Computed values

r2SCAN gives Ta2VCo20B6 in Fm-3m, no. 225 a formation energy per atom of -0.22 eV/atom.